crystal	system	functional	remark	result
clean (001) surface of C54-TiSi$_2$	tetrakis(dimethylamido)hafnium adsorbed on a full inhibitor layer of butylphosphonic acid (bound by BuPO3H2 → PC4H10O3* + H*; 3.8 per nm²), less one molecule per cell,, surface cell area 1.57 nm²	transition-state theory on optB88-vdW//r²SCAN+rVV10	not checked against measurements; the slab has a lower form; with estimated vibrations	Arrhenius parameter E$_a$ of molecular desorption at 250 °C 1.03 eV; log10 of the first-order rate constant for molecular desorption in s⁻¹ at 150 °C 6.8; log10 of the first-order rate constant for molecular desorption in s⁻¹ at 250 °C 9.1; log10 of the first-order rate constant for molecular desorption in s⁻¹ at 350 °C 10.7
reaction Cu(iPr-amd)* → Cu(CH3CH(CH2)NC(CH3)NCH(CH3)CH3)* + H* on Al-terminated θ-CuAl2(001) precovered with 21.9 Cu per nm²	1.83 nm² cell, iPr-amd: N,N'-diisopropylacetamidinate	r²SCAN+rVV10//rev-vdW-DF2	the same calculation in rev-vdW-DF2 missed its lab check on clean surfaces' barriers; the surface itself rearranges; counts from the reactant's rearranged layer; the top may be too high, as its layer is in a higher form than the reactant's; the layer is metastable	E$_{TS}$ relative to the gas-phase reactant -4.14 eV